DFT results

P63/mmc Mg(10-10) on Pnna GeAsSe(001) was studied in r2SCAN+rVV10 with HSE06 band edges (remark: this method failed a lab check: a barrier's change between two metals on one substrate), where its electron barrier equals 0.99 eV and its hole barrier equals 1.29 eV.
Bi$_{3}$Se$_{4}$ (0001)/titanium digermanide (010) was studied in r2SCAN+rVV10, where its work of separation equals 0.99 J/m², its shortest distance across equals 2.65 Å and its contact potential equals 0.10 eV.
Within r2SCAN with hybrid band edges, 4H-SiC covered by Al$_{0.8}$Ta$_{0.2}$O$_{1.7}$ (remark: a learned potential made the glass; this method failed a lab check: barrier for electrons) is found to have an electron barrier of 1.277 eV.
Within dielectric-dependent PBE0, monolayer molybdenum diselenide covered by silica (remark: a learned potential made the glass; this method failed its lab check) is found to have a theoretical insulator gap of 9.830 eV.